Computed values

| formula | case | theory | remark | result |
|---|---|---|---|---|
| HfO2 (amorphous, bare surface) | tricarbonyl(2,3-dimethylbutadiene)ruthenium adsorbed, cell footprint 1.19 nm² | r2SCAN+rVV10 | one patch of a glass that a learned potential made | shortest oxygen–hafnium distance, from the molecule to the surface 2.32 angstrom; net Bader charge on the adsorbed molecule 0.01 e |
| bare (110) face of tungsten | reaction MoO2Br2 → MoO2Br* + Br*, cell footprint 1.13 nm² | rev-vdW-DF2//r2SCAN+rVV10 | r2SCAN+rVV10 missed its lab check on barriers; a higher saddle may lie on the way; a lower, reacted state exists; the saddle may be that of another motion | activation energy from the adsorbed state -0.01 eV |
| clean TiN (100) facet | reaction [C3H7O]* + MoCl5 → Cl* + [C3H7O]MoCl4 at a full inhibitor layer of isopropanol (bound by iPrOH → C3H7O* + ½ H2; 5.0 per nm²), in-plane cell area 1.78 nm², pressure of the gas 10 Pa | transition-state theory on rev-vdW-DF2//r2SCAN+rVV10 | not checked against measurements; each molecule is taken to wait as the bound ion; from a constrained structure, not a true saddle; the adsorbed precursor is ionized, so this holds only at about one per cell; with estimated vibrations | log10 of the first-order rate constant for reaction of the adsorbed species, in s⁻¹, at 400 °C -11.2 |
| bare (100) face of copper | reaction RuO4 → RuO3* + O*, cell footprint 1.01 nm² | r2SCAN+rVV10 | this method missed its lab check on barriers; a higher saddle may lie on the way; the path was followed in a higher electronic state | activation energy from the adsorbed state 0.22 eV; E_TS − E(separated reactants) -3.45 eV |
| bare Ru(0001) | reaction C8H10N* + H2O → PhNMe2 + OH* at a full inhibitor layer of N,N-dimethylaniline (bound by PhNMe2 → C8H10N* + ½ H2; 1.9 per nm²), 1.57 nm² cell | rev-vdW-DF2//r2SCAN+rVV10 | r2SCAN+rVV10 missed its lab check on layers' densities and losses; a higher saddle may lie on the way | activation energy from the adsorbed state 1.04 eV; E_TS − E(separated reactants) 0.66 eV |
| a-SiO2 (4.1 OH/nm²) | tris(tert-butoxy)(hydroxy)silane adsorbed on a full inhibitor layer of (dimethylamino)trimethylsilane (bound by SiMe3(NMe2) + H* → SiC3H9* + C2H7N; 2.8 per nm²), less one molecule per cell,, cell footprint 1.45 nm² | transition-state theory on ωB97M-V//r2SCAN+rVV10 | not checked against measurements; one patch of a glass that a learned potential made; the slab has a lower form; with estimated vibrations | Arrhenius activation energy for molecular desorption (250 °C) 0.92 eV; log10 of the molecular desorption rate constant in s⁻¹ at 150 °C 8.7; log10 of the molecular desorption rate constant in s⁻¹ at 250 °C 10.8; log10 of the molecular desorption rate constant in s⁻¹ at 350 °C 12.2 |